Calculated properties

1. Cl$_{2}$Cs$_{2}$I$_{4}$U in C2/m: HSE calculated band gap E$_{g}$ 2.55 eV
2. AuSeSn$_{2}$ in R-3m: r2SCAN+rVV10 calculated band gap E$_{g}$ 0.00 eV
3. Li5Ni4MnO10 in P-1: HSE calculated band gap E$_{g}$ 1.74 eV
4. Bi$_{3}$InS$_{6}$ in Cmc2$_{1}$: HSE calculated band gap E$_{g}$ 2.12 eV